formula	case	theory	remark	difference of the Zr 3d binding energy from that of gaseous ZrF4 (the solid's counted from the Fermi level, and the gas's from the vacuum level) [eV]
TiN(001)/m-ZrO2(010)/TiN(001) stack with 5.5 extra O atoms per nm²	Zr atom (bonded to 7 O at 2.09 to 2.39 Å; 2.3 Å from the defect's centre; 3.1 Å into the monoclinic ZrO2(010) from the electrode's outer plane) at an O vacancy (2.0 Å into the monoclinic ZrO2(010) from the electrode's outer plane) in a stack	r²SCAN ΔSCF	atoms' shifts narrowly missed their lab check; one small model of the interface; includes a wider rearrangement of the stack; atoms move off their sites; the defect has rebonded away from its first site; a final state screened by an electron from the metal, up to 1 eV under the poorly screened one; the oxide's binding energies are probably too high	-8.87